First-principles data

compound, symmetry, case, functional, result, lab value
CdCoF4, Cmmm, -, DFT-PBEsol, formation energy per atom -1.85 eV atom⁻¹, -
trigonal CdZn7S6Te2, P3m1, -, Stillinger-Weber (force field), average volume per atom 22.7 Å³ per atom, -
6H-PbI2, P3m1, -, rVV10, bulk modulus B 17 GPa, PbI2 (P-3m1): bulk modulus 15.3 GPa
rhombohedral La2Ag4AlGa, R-3m, in the La2Ag4PbGa lattice, DFT (LDA), average nearest-neighbor distance 2.951 Å; avg. NN distance at the Al site (14 neighbors) 3.224 Å, -
BaSrRu2O6, Amm2, -, DFT-PBEsol, lattice parameter along the a axis 7.467 Å; b-axis lattice constant 3.247 Å; c lattice constant 10.31 Å; ρ_calc 6.947 g/cm³; average nearest-neighbor distance 2.109 Å; minimum first-shell coordination distance d_min of Ba 2.651 Å, -
NbWO4, Cmmm, +1% biaxial strain in the (001) plane, DFT-PBE, maximum distance from Nb to its first-shell neighbors 2.099 Å; relative change in the (001) interplanar spacing -0.722 %, -
orthorhombic BAl3As4, Amm2, +1.5% (100) biaxial strain, GFN1-xTB (tight binding), ΔE vs. the undeformed cell 4.129 meV/atom; direction-averaged in-plane stress σ_ip (positive for tension) 2.252 GPa, -
monoclinic PbMg3Se2Te2, Pm, in the PbCd3Se2Te2 lattice, DFT-PBE, average electron effective mass 0.68 m_0, -